DFT results

* AuAlS2 [I4/mcm]: PET-OMat-S (machine-learned potential) ΔEf -0.55 eV/atom
* Sr3SeTe2 [P-3m1]: optB88-vdW (remark: doubtful: it includes the strain energy of another functional's geometry) ΔEf -1.96 eV/atom